First-principles data

The reaction Hf(NMe2)4 → Hf(NMe2)3* + NMe2* (Hf(NMe2)4 = tetrakis(dimethylamido)hafnium) at a full inhibitor layer of benzaldehyde (bound by benzaldehyde → C7H5O* + ½ H2; 2.5 per nm²), less one molecule per cell, on clean Ru(0001) surface (1.57 nm² supercell, gas pressure 10 Pa) was studied in transition-state theory on r2SCAN+rVV10 (remark: not checked against measurements; the inhibitors move aside, over an unknown barrier; with estimated vibrations), where its log10 of the prefactor of the reaction from the adsorbed state in s⁻¹ (250 °C) equals 13.1 and its log10 of the rate constant of the reaction from the adsorbed state in s⁻¹ (250 °C) equals -0.4.
Within transition-state theory on r2SCAN+rVV10, the reaction [CH3O3S]* + HfCl4 → Cl* + [CH3O3S]HfCl3 at a full inhibitor layer of methanesulfonic acid (bound by MeSO3H + OH* → CH3SO3* + H2O; 3.4 per nm²), less one molecule per cell, on amorphous SiO2 with 4.1 OH per nm² (1.45 nm² cell, gas at 10 Pa) (remark: not checked against measurements; an unconfirmed saddle; one patch of a glass that a learned potential made; the slab has a lower form; with estimated vibrations) is found to have a log10 of the prefactor of the reaction from the adsorbed state in s⁻¹ (250 °C) of 12.6 and a log10 of the rate constant of the reaction from the adsorbed state in s⁻¹ (250 °C) of 2.2.
Within transition-state theory on r2SCAN+rVV10, the reaction Mo(MeCp)(CO)2(NO) → O* + C8H7MoNO2* (Mo(MeCp)(CO)2(NO) = dicarbonyl(methylcyclopentadienyl)(nitrosyl)molybdenum) at a full inhibitor layer of acetic acid (bound by AcOH → C2H3O2* + ½ H2; 7.4 per nm²) on clean W(110) surface (1.48 nm² supercell, gas pressure 10 Pa) (remark: not checked against measurements; from a constrained structure, not a true saddle; the inhibitors move aside, over an unknown barrier; with estimated vibrations) is found to have a log10 of the prefactor of the reaction from the adsorbed state in s⁻¹ (250 °C) of 8.9 and a log10 of the rate constant of the reaction from the adsorbed state in s⁻¹ (250 °C) of -30.9.